Simulation summary

Compound  Space group  System  Theory  Remark  Result
Ba(OH)Br  Pnma  F on O's site, in the growth that favours it most  r²SCAN with HSE06 band edges  -  formation energy with Fermi level in mid gap 2.04 eV
beta-silicon nitride  -  Ge-for-Si substitution adjacent to a P-for-Si substitution  PBE0  Ge_Si–P_Si(-5) has rearranged away from the named sites; some electrons of Ge_Si–P_Si(-5) may be the host's own; Ge_Si–P_Si(-5) may not be converged; some electrons of P_Si(-3) may be the host's own  binding energy (positive if they attract) (Ge_Si(-2) + P_Si(-3) → Ge_Si–P_Si(-5)) -1.58 eV
Ta3S2  Aem2  neutral vacant S site, 8d site (0.17, 0.04, 0.88), S-rich conditions  r²SCAN  -  formation energy 3.41 eV
InBa2O3F  P4/nmm  K-for-Ba substitution, Wyckoff 2c, x = 0.25, y = 0.25, z = 0.38, in the chemical potential limit that most favors the defect  r²SCAN with HSE06 band edges  further charges may be stable  formation energy with Fermi level at valence band top (charge 0) 1.31 eV; formation energy with Fermi level at valence band top (charge -1) 1.76 eV